Simulation summary

moissanite-6H (silicon carbide) by r2SCAN meta-GGA => lattice constant a 3.078 angstrom, cell length c 15.11 angstrom [observed: a = 3.073, c = 15.079 Å (6H)]
Hf3Zr3FeBi2 in #157, substitutional Ti impurity at the Zr site (TiZr), site fraction 1/9 by r2SCAN meta-GGA => lattice constant a 7.816 angstrom, cell length c 3.671 angstrom, mean distance between the dopant and its 13 nearest neighbours 3.237 angstrom, lattice volume change on a per-atom basis -0.448 %
FeZn2Al6 in P31m, Mg substituting for Zn, 1 in 12 by r2SCAN meta-GGA => lattice constant a 7.121 angstrom, cell length c 3.023 angstrom, mean distance between the dopant and its 11 nearest neighbours 2.813 angstrom, lattice volume change on a per-atom basis 1.088 %
pyrochlore lutetium stannate, substitutional Sr impurity at the Lu site (SrLu), site fraction 1/8 by r2SCAN meta-GGA => lattice constant a 10.35 angstrom, mean distance between the dopant and its 8 nearest neighbours 2.558 angstrom, lattice volume change on a per-atom basis 1.564 %